{"formula": "NbRhP", "sg": "Pnma", "xc": "r2SCAN meta-GGA", "free-carrier plasma energy without interband screening [eV]": 3.05, "fraction of incident sunlight absorbed by an opaque specimen [%]": 46, "VLT (10 nm film) [%]": 18, "mean imaginary part of the interband dielectric function from 800 to 2500 nm": 27}
{"formula": "tetragonal lithium cerium fluoride (LiCeF5)", "sg": "I4_1/a", "xc": "r2SCAN meta-GGA", "G-modulus [GPa]": 32.9, "modulus of elasticity in tension [GPa]": 82.8, "transverse contraction ratio": 0.26, "theoretical density [g/cm^3]": 4.54, "bulk modulus [GPa]": 56.7, "universal anisotropy factor AU": 1.5}
{"formula": "Hf6CuTe2", "sg": "P-62m", "xc": "r2SCAN meta-GGA", "mean imaginary part of the interband dielectric function from 800 to 2500 nm": 40}
{"formula": "orthorhombic yttrium cobalt germanide (Y3CoGe2)", "sg": "Pnma", "xc": "r2SCAN meta-GGA", "mean net atomic charge of Y from Bader analysis [e]": 1.55, "mean net atomic charge of Co from Bader analysis [e]": -0.93, "mean net atomic charge of Ge from Bader analysis [e]": -1.86}
{"formula": "orthorhombic HfTaW14 intermetallic", "sg": "Cmmm", "xc": "r2SCAN meta-GGA", "magnitude of the Ta quadrupole coupling constant [MHz]": 328, "frequency of the uppermost Ta NQR line [MHz]": 67.2}
{"formula": "monoclinic C10H11CrNO2", "sg": "P2_1/m", "xc": "r²SCAN+rVV10", "bulk/shear modulus ratio": 2.34, "vl [km/s]": 3.56, "transverse wave speed cT [km/s]": 1.86, "average sound speed v_avg [km/s]": 2.08, "characteristic Debye temperature Θ [K]": 290, "lower limit of lattice thermal conductivity [W m-1 K-1]": 0.89}
{"formula": "orthorhombic Pb4Pt2Sb2O13", "sg": "Imm2", "xc": "r2SCAN meta-GGA", "electron occupation of the 6s subshell per lead atom": 1.8, "centre of gravity of the occupied Pb 6s states with respect to the top of the valence band [eV]": -6.80, "electron occupation of the 6p subshell per lead atom": 1.0, "centre of gravity of the occupied Pb 6p states with respect to the top of the valence band [eV]": -4.37, "electron occupation of the 5d subshell per platinum atom": 7.6, "centre of gravity of the occupied Pt 5d states with respect to the top of the valence band [eV]": -4.40}
{"formula": "Cs2NiCrS4", "sg": "Fddd", "xc": "r²SCAN+rVV10", "mean atomic volume [Å³ per atom]": 27.2}